Calculated properties

Formula; Symmetry; Case; Theory; Remark; Result
a-SiO₂ (4.1 OH/nm²); -; "band of the Si-O stretch of O bonded to C and Si (mixed with the symmetric Si-O stretch of O bonded to two Si; O-C stretch of CH3 bonded to O; 2 modes per cell) at the reacting site after the step O-H* + Si(nPr)(OMe)3 → O-Si(OMe)3* + C3H8, cell covering 1.5 square nanometres"; rev-vdW-DF2; "such values missed their lab check in r2SCAN+rVV10; one small patch, and a learned potential made the glass; the product may have lower forms"; intensity-weighted ⟨ν̃_harm⟩ 784 1/cm
bare monoclinic HfO2(-111); -; "band of the antisymmetric Si-C stretch of CH3 bonded to Si (mixed with the rock of CH3 bonded to Si; skeletal bend at Si bonded to two C, N and O; one mode per cell) at the reacting site after the step SiMe2(NMe2)2 → SiMe2(NMe2)* + NMe2*, 1.3 nm² cell"; rev-vdW-DF2; "such values missed their lab check in r2SCAN+rVV10; the product may have lower forms"; harm. freq. 784 1/cm
β-Si₃N₄(101̄0) with surface densities of 4.5 nm⁻² for NH₂ and 4.5 nm⁻² for NH; -; band of the antisymmetric N-H stretch of NH2 bonded to Si (2 modes per cell) at the reacting site after the step N-H* + HfCl4 → N-HfCl3* + HCl, cell covering 1.3 square nanometres; r²SCAN+rVV10; "such values missed their lab check in r2SCAN+rVV10; the product may have lower forms"; "intensity-weighted ⟨ν̃_harm⟩ 3611 1/cm; Morse-estimated fundamental ν01 3454 1/cm; harmonic wavenumber with deuterium substituted for hydrogen 2662 1/cm"
(110)-oriented silicon with hydrogen surface termination outside the reaction site; -; band of the Si-H stretch of SiH bonded to three Si (2 modes per cell) beside the reacting site before the step Ga(CH3)3(g) → Ga(CH3)2* + CH3* (at two bonded surface atoms (bare Si and bare Si)), cell covering 1.3 square nanometres; PBEsol; -; intensity-weighted ⟨ν̃_harm⟩ 2089 1/cm
wurtzite GaN; P6₃mc; (Fᵢ–P_N) defect complex, charge +1, Cs symmetry, local vibrational mode: the 2nd highest of 4, mainly a stretch of Ga-P, in a phonon gap; HSE06 at r²SCAN's lattice; its lab check passed, but had no case like this; harm. freq. 488 1/cm